Experiment gives CdS (P63mc) a = 4.137 Å (wurtzite, 300 K). wurtzite CdS was studied in DFT (r2SCAN), where its lattice constant a equals 4.168 Å and its lattice constant c equals 6.774 Å.
The $\mathrm{Ga_{Ge}}$ defect (4-fold site) in SnGe$_2$N$_4$ [R3m] (1/8 substitution) was studied in DFT-PBEsol, where its lattice constant a equals 6.022 Å, its lattice constant c equals 14.88 Å, its mean distance from the doped site to its 4 nearest neighbours equals 2.004 Å and its change in volume per atom equals 0.549 %.
CoPt$_2$Ni$_2$ [Imm2] was studied in DFT-PBEsol, where its lattice constant a equals 2.634 Å, its lattice constant b equals 3.597 Å, its lattice constant c equals 13.17 Å, its density equals 15.08 g/cm³, its mean distance to the nearest neighbour equals 2.452 Å and its shortest distance between two atoms equals 2.384 Å.
Within DFT-PBE, FeAl$_2$F$_9$ [P$\bar{3}$m1] is found to have a lattice constant a of 5.289 Å and a lattice constant c of 6.507 Å.
BeCdSSe [R3m] was studied in DFT (LDA), where its lattice constant a equals 3.817 Å and its lattice constant c equals 19.05 Å.
Within DFT-PBE, the $\mathrm{Ti_{Sc}}$ defect (site 2 of 2) in ordered Sc$_{0.75}$In$_{0.25}$N [I4/mmm] (1/12 substitution) is found to have a lattice constant a of 4.547 Å, a lattice constant c of 9.125 Å, a mean distance from the doped site to its 6 nearest neighbours of 2.172 Å and a change in volume per atom of -1.189 %.
Within DFT-PBE, the $\mathrm{Nb_{Ti}}$ defect (site 1 of 2) in HfZrTi$_2$O$_8$ [Pmm2] (1/4 substitution) is found to have a lattice constant a of 3.933 Å, a lattice constant b of 3.957 Å, a lattice constant c of 10.23 Å, a mean distance from the doped site to its 6 nearest neighbours of 2.015 Å and a change in volume per atom of 1.612 %.
Within DFT-PBEsol, the $\mathrm{N_{O}}$ defect in CeRuPO [P4/nmm] (25% N doping) is found to have a lattice constant a of 3.976 Å, a lattice constant c of 7.859 Å, a mean distance from the doped site to its 4 nearest neighbours of 2.277 Å and a change in volume per atom of 0.202 %.
W substituting for Zr in B33 ZrNi [Cmcm] (1 in 12) was studied in DFT-PBE, where its lattice constant a equals 3.283 Å, its lattice constant b equals 9.906 Å, its lattice constant c equals 4.059 Å, its mean distance from the doped site to its 7 nearest neighbours equals 2.599 Å and its change in volume per atom equals -1.774 %.
Within DFT (LDA), CuZnO$_2$ [P$\bar{4}$m2] (at a (001) biaxial strain of +1%) is found to have a lattice constant a of 3.204 Å and a lattice constant c of 8.624 Å.
Within DFT-PBEsol, the $\mathrm{Zn_{In}}$ defect (next to 1 As and 3 P) in In$_2$B$_2$AsP$_3$ [Pm] (1/8 substitution) is found to have a lattice constant a of 6.307 Å, a lattice constant b of 3.638 Å, a lattice constant c of 6.634 Å, a mean distance from the doped site to its 4 nearest neighbours of 2.307 Å and a change in volume per atom of -2.612 %.
Within PBE+D3(BJ), Al2TeSe [R3m] is found to have a lattice constant a of 3.899 Å, a lattice constant c of 24.89 Å, a density of 3.961 g/cm³, a mean distance to the nearest neighbour of 2.549 Å and a mean distance from Al to its 4 nearest neighbours of 2.565 Å.